DFT results

formula	system	theory	d(Hf–O) of the new bond in the first product [angstrom]	first-product Mayer bond order for the newly created Hf–O bond	Hf Hirshfeld charge (first product) [e]	H-C distance (new bond, second product) [angstrom]	H–C Mayer bond order in the second product (new bond)
gas-phase reaction Hf(MeCp)2(CH3)2 + Si(OH)(NH2)3 → Hf(OSi(NH2)3)(MeCp)2(CH3) + CH4	second reactant: a molecular model of a silanol on nitride; surface modeled: silicon nitride	ωB97X-D3(BJ)	1.96	0.97	0.58	1.10	1.00